{"formula": "Ta4MoOSe9", "sg": "R3m", "xc": "r2SCAN+rVV10", "Se 4p electron count per atom (filled states)": 4.2, "occupied Se 4p band centre relative to EF [eV]": -3.25}
{"formula": "Mn8 Mo1 Sc3", "sg": "P1", "xc": "r2SCAN", "Sc-3d N(EF) per eV per Sc atom": 0.77, "Mo-4d N(EF) per eV per Mo atom": 1.05, "Mn-3d N(EF) per eV per Mn atom": 0.51}
{"formula": "Np1 O6 Y2", "sg": "P42/mnm", "xc": "r2SCAN", "electron effective mass [m0]": 5.30}
{"formula": "Ca2 Ge1 Ni1", "sg": "R3m", "xc": "r2SCAN+rVV10", "unscreened intraband plasma energy [eV]": 3.67, "minimum Drude plasma frequency over polarization directions [eV]": 2.46, "lowest plasmon frequency [eV]": 7.06, "quasi-static Q_LSPR (−ε1/ε2) at 633 nm": 0.53, "solar energy absorption of an opaque layer [%]": 41, "daylight transmittance of a 10 nm film [%]": 55}
{"formula": "Ca1 Ga4 Ni1", "sg": "Cmcm", "xc": "r2SCAN", "abs(CQ) for Ni [MHz]": 5.65, "Ni NQR frequency ν_NQR (highest line) [MHz]": 2.86}
{"formula": "Ir2 Si1 Ta1", "sg": "Cmcm", "xc": "r2SCAN", "density of states at the Fermi energy including spin-orbit interaction [per eV per atom]": 0.37, "atomization energy per atom with SOC [eV atom⁻¹]": 6.96}
{"formula": "As1 Cs3 S11 Ta2", "sg": "P21/c", "xc": "r2SCAN+rVV10", "average net Bader charge per Cs atom [e]": 0.84, "average net Bader charge per Ta atom [e]": 2.10, "average net Bader charge per As atom [e]": 0.79, "average net Bader charge per S atom [e]": -0.68}
{"formula": "Mo3 S4", "sg": "P-1", "xc": "HSE06", "calculated band gap [eV]": 0.00, "experiment": "Mo3 S4 (Mo6PbS8 type, R-3): band gap 0 eV (a metal, no gap)"}